First-principles data

Crystal	Space group	Case	Theory	Remark	Result
the gas-phase dissociative ionization e⁻ + ReO2Cl3 → ReO2Cl2 + Cl⁺ + 2 e⁻	-	-	PBE0-D3(BJ)//ωB97X-D3(BJ)	not checked against measurements	thermochemical threshold Eth(0 K) 14.94 eV
D022 Pd3Ta	I4/mmm, #139	-	r2SCAN + spin-orbit coupling + Boltzmann transport	the same calculation in r2SCAN missed its lab check	a-axis phonon-limited resistivity at 295 K 9.25 μΩ-cm; electron-phonon resistivity at 295 K along [001] 13.4 μΩ-cm; phonon-limited electrical resistivity at 295 K, averaged over directions 10.3 μΩ-cm
Rh(CH3CH(CH2)CH3)(PF3)2(ads) on RhAl(110) (Al/Rh termination)	-	-	rev-vdW-DF2	this method missed its lab check	formation energy (reference states: Rh(s), CH4(g), HF(g), PH3(g), H2(g)) -2.62 eV
Ir	Fm-3m, #225	O_Ir–O_Ir pair (both O atoms off-center), 108-site supercell, 2.29 Å apart, on lattice sites 2.72 Å apart, sharing no host neighbours, one O beside 2 Ir, one O beside 3 Ir	PBEsol on rescaled r2SCAN geometries	the same calculation in r2SCAN missed its lab check on indium's pairs in Cu and Ag; may include binding to the vacancy beside O; the interaction reaches far, so further shells and periodic images may matter	binding energy Eb (positive values indicate an attractive interaction) 0.755 eV
isolated neutral Ar–Os atom pair	-	lowest electronic state found, the interaction energy over the bare nuclei's repulsion	scalar-relativistic r2SCAN	not checked against measurements; lacks spin-orbit coupling, which matters here	screening function Φ(R = 1.6 Å) 0.000878; screening function Φ(R = 1.8 Å) 0.000439; screening function Φ(R = 2 Å) 0.000240; screening function Φ(R = 2.2 Å) 0.000120; screening function Φ(R = 2.4 Å) 5.99e-05; screening function Φ(R = 2.6 Å) 2.89e-05
initially bare W(110), after adsorbing 7.1 F per nm²	-	0.85 nm² cell	r2SCAN+rVV10	from a provisional projection	mean ICOHP of the intact W–W back bonds before modification, for surface W bonded to 1 F of the added atoms -2.60 eV; back-bond strength as mean ICOHP after modification, intact W–W bonds of surface W bonded to 1 added F -2.50 eV
α-cristobalite SiO2(101) with 4.9 single silanols per nm²	-	O atom (in C4H13N2OSn; bonded to H and Sn; accepting an H bond from O, donating an H bond to O) of the adsorbed product of the step O-Sn(NMe2)3* + H2O → O-Sn(NMe2)2(OH)* + HNMe2 (earlier: Sn(NMe2)4 binds at O-H and loses NMe2 as HNMe2), coverage 0.61 per nm²	PBEsol ΔSCF on r2SCAN+rVV10 geometries	not checked against measurements; the product may have lower forms	XPS chemical shift of O 1s vs. O bonded to 2 H in H2O(g) -2.18 eV
gaseous AlMeCl2	-	name: dichloro(methyl)aluminium	ωB97M-V//ωB97X-D3(BJ)	-	contribution of carbon 2p atomic orbitals to the molecular orbital that loses an electron on vertical ionization 46 %; contribution of chlorine 3p atomic orbitals to the molecular orbital that loses an electron on vertical ionization 43 %; root-mean-square (RMS) radius of the orbital from which the electron is removed in vertical ionization 2.1 Å
wz-GaN:Mg,Ge with 12.5% Mg and 12.5% Ge as percentages of all cation sites	-	stress-free, one quasi-random Ga36Mg6Ge6N48 cell	r²SCAN	not checked against measurements	kt^2 1.8 %
wurtzite GaN	-	Ga-on-N antisite, charge 0, spin 1, about C3v symmetry, nucleus: N with 4 Ga at 1.92 to 1.97 Å, 3.39 Å from the atom with the most spin, mean of 3 alike	HSE06	-	¹⁴N isotropic hyperfine coupling constant 3.01 MHz; ¹⁴N anisotropic hyperfine constant b (A∥ = a + 2b) 0.93 MHz; net unpaired spin inside the atomic Voronoi polyhedron 0.032 electrons; spin-up minus spin-down s occupation in the atom's PAW sphere 0.002 electrons; integrated p spin density inside the atomic PAW sphere 0.021 electrons
pristine (001) facet of C54-type TiSi2	-	surface Ti atom (bonded to 7 Si, and to Cl and Al of the adsorbate; 0.1 Å above the adsorbate-free surface's top heavy atom) beside reacted AlCl3 (inserted into a surface bond), coverage 0.64 per nm²	r2SCAN+rVV10	the thin slab distorts; the surface is metastable, as it has a lower form; other products may be lower	shortest Ti-Si bond distance 2.58 Å; longest Ti–Si bond length 2.82 Å; Ti–Cl(ads) bond length 2.46 Å; Ti–Al(ads) bond length 2.89 Å
a-InGaZnO4 (low density, 5.53 g/cc)	-	Ga atom (neighbours O at 1.80, 1.91, 1.94 and 1.95 Å; nearest metal Zn at 2.79 Å; 2.25 Å from the defect) at an O vacancy holding two H (charge +1; as two H on metals; the missing O was bonded to 2 In, 1 Ga and 1 Zn; nearest metals Ga at 1.7 Å, Zn at 2.0 Å, In at 2.6 Å, In at 2.9 Å and Ga at 3.1 Å)	LAK on r2SCAN geometries	a learned potential made the glass; the structure isn't a minimum in HSE06; this form is never the stable one in HSE06	s-like net spin within the atom's PAW radius -0.005 electrons; p component of the local spin magnetization in the PAW sphere 0.000 electrons; net spin of d character in the atom's projector augmented-wave sphere 0.008 electrons